Simulation summary

compound  case  method  remark  thermodynamic charge transition level ε(0/-1) referenced to the In₀.₅Ga₀.₅As valence band maximum [eV]
an As vacancy near the interface of Al2O3 on cation-terminated In0.5Ga0.5As(001)  2.0 Å into the In0.5Ga0.5As from interface 1, the upper cation-terminated (001) face of In0.5Ga0.5As against Al2O3  HISS  one site in one model; a metastable level in HSE06; includes a wider rearrangement of the stack; the same calculation in HSE06 missed its lab check  0.74
In vacancy near the interface of pseudomorphic In₀.₅Ga₀.₅As on InP(001)  3.7-Å depth into InP relative to interface 1, bonded to 4 P atoms  DFT (r2SCAN)  one site in one model; one charge is only metastable; the defect moves or rebonds away from this site; not converged with the cell's size; the same calculation in HSE06 missed its lab check  0.49
As vacancy near the interface of pseudomorphic In₀.₅Al₀.₅As on In₀.₅Ga₀.₅As(001)  in the In₀.₅Ga₀.₅As, 3.7 Å away from interface 1, site bonded to 2 gallium and 2 indium atoms  TASK  one site in one model; a metastable level in HSE06; not converged with the cell's size; the same calculation in HSE06 missed its lab check  0.71